Task: estimate the r²SCAN result for intermetallic Hf4ZrFe5 in P4/mmm.
Answer: density of states at the Fermi level with spin-orbit coupling 0.34 per eV per atom and binding energy per atom relative to free atoms (SOC included) 5.39 eV per atom